Calculated properties

formula; system; theory; remark; result
Co(0001) (clean surface); "surface Co atom (bonded to 9 Co, and to Br and Hf of the adsorbate; 0.1 Å above the adsorbate-free surface's top heavy atom; one of 2 alike) beside intact adsorbed HfBr4, adsorption density 1.19 nm⁻²"; r²SCAN on r²SCAN+rVV10 geometries; -; "Bader charge of Co (ground state) 0.07 e; Bader charge of Co (with the core hole, counting its charge) -0.03 e; local spin moment of Co (ground state) 1.84 μB; local spin moment of Co (with the core hole) 0.52 μB"
gaseous [LiCl]2; name: lithium chloride dimer; binary-encounter-Bethe (BEB) theory on G0W0 levels//ωB97X-D3(BJ); not checked against measurements; electron energy at the peak of the ionization cross section 60 eV
Ti-substituted beta-Ga₂O₃ (C2/m, Ga-site fraction 1.67%, dopant concentration 6.3×10²⁰ cm⁻³); neutral impurity under periodic boundary conditions, site surrounded by 6 O, cell held at the undoped r2SCAN lattice, without spin-orbit coupling; TASK on r²SCAN geometries; not checked against measurements; "magnetic moment per dopant 0.98 μB; magnetic moment on Ti 0.92 μB; magnetic moment on Ti's neighbors -0.10 μB"
pristine GaN (101̄0) facet; "C atom (in C4H13N2Si; bonded to 3 H and N; C-N 1.45 Å; one of 2 alike) of reacted SiH(NMe2)3 (split into C4H13N2Si (on Ga and N) and C2H6N (on Ga)), adsorption density 1.01 nm⁻²"; PBEsol ΔSCF on r²SCAN+rVV10 geometries; "not checked against measurements; other products may be lower"; core-level C 1s binding-energy shift (relative to C bonded to 3 H and N in gaseous SiH(NMe2)3) -0.47 eV
short-circuited Ti(0001)/HfO₂(001)/Ti(0001) capacitor with a polar Pca2_1 film; 8-cation-plane film, Ti (hcp) strained to match, abrupt contacts, single-domain state, P vs. cubic fluorite; RPBE on r²SCAN+rVV10 geometries; not checked against measurements; out-of-plane electric field in the film (negative if it opposes the polarization) -1.4 MV/cm
V_In close to the interface of Al₂O₃ and In-terminated InP(001); interface 1, upper (001) surface of InP, cation-terminated, adjoining Al₂O₃: site 1.2 Å within InP, bonded to 2 O + 2 P; HSE; "one site in one model; the defect moves or rebonds away from this site; includes a wider rearrangement of the stack; not converged with the cell's size; this method missed its lab check"; effective correlation energy U (charge 0) -0.15 eV
the gas-phase dissociation Zr(GeH3)(NMe2)3⁺ → Zr(NMe2)3⁺ + GeH3; -; ωB97M-V//ωB97X-D3(BJ); not checked against measurements; dissociation energy at 0 K 0.71 eV
reconstructed amorphous SiO₂ with free OH, plus 2.8 HCl per nm²; recoil ejection of HCl from the surface, single-trajectory MD, 0.7143 eV outward-normal recoil of the intact HCl, which has no covalent bonds to the surface and its Cl 1.35 Å below the highest atom, 1.45 nm² cell, 0 K; r²SCAN molecular dynamics; a learned potential made the glass; "magnetic moment within the HCl's atomic spheres (at 26.8 fs) 0.00 μB; magnetic moment within the HCl's atomic spheres (at 53.8 fs) 0.00 μB; magnetic moment within the HCl's atomic spheres (at 83.8 fs) 0.00 μB; magnetic moment within the HCl's atomic spheres (at 115.3 fs) 0.00 μB; magnetic moment within the HCl's atomic spheres (at 149.8 fs) 0.00 μB; magnetic moment within the HCl's atomic spheres (at 187.3 fs) 0.00 μB"